Simulation summary

We ran PBEsol on r2SCAN geometries on dissolved Ta in WC [P-6m2] (rich limits set by the pure elements or spontaneous vacancies, ignoring other compounds) (remark: the same calculation in r2SCAN missed its lab check) and found that its Q (V_W mechanism, equilibrium, W-rich, from the most stable site) is 10.55 eV and its Q (V_W mechanism, equilibrium, C-rich, from the most stable site) is 10.06 eV.